## gaseous Re(NMe2)⁻, sextet, anion of: (dimethylamido)rhenium
ωB97X-D3(BJ) results
interatomic distance d(Re-N): 2.073 Å